Computed values

Within rev-vdW-DF2, CdAl₂Te₄ (space group I422, No. 97) is found to have a lowest optical phonon frequency at Γ (imaginary shown as negative) of -65.30 1/cm.
Within rev-vdW-DF2, CaHgI₂ (space group R3̄m, No. 166) is found to have a lowest optical phonon frequency at Γ (imaginary shown as negative) of 17.40 1/cm.
Within HSE, LaYTa₂O₈ (space group P2, No. 3) (-1.2% (001) biaxial strain) is found to have a computed band gap Eg of 5.6 eV.
Within PET-MAD-S 1.6+D3(BJ) (machine-learned potential), BaSiCl₄F₂ (space group I4/mmm, No. 139) is found to have an E_form of -2.4 eV per atom.
Within SCAN, MgCdSeTe (space group R3m) (at 3 GPa) is found to have a computed band gap Eg of 1.5 eV.
Within DFT-LDA, RbGeH₂ (space group C2, No. 5) is found to have an atomic volume of 22 Å³ per atom.
Within HSE, NbSiP (space group P4/nmm, No. 129) is found to have a computed band gap Eg of 0.0 eV.
TiAuIn2 (space group P4/mmm) was studied in rev-vdW-DF2 (remark: without LO-TO splitting), where its highest-frequency Γ mode without LO–TO splitting equals 215 1/cm.